r2SCAN predicts that the In(Hf)–Nb(Hf) center in monoclinic HfO2 in No. 14 (μ_tot(q = 0) = 0 μB, μ_tot(q = -1) = 1 μB) (remark: such energies were too low in their lab check) has a vertical emission energy for radiative capture of an electron by the defect in charge state 0 of 0.38 eV and a vertical electron photoionization energy of the defect in charge state -1 of 2.05 eV.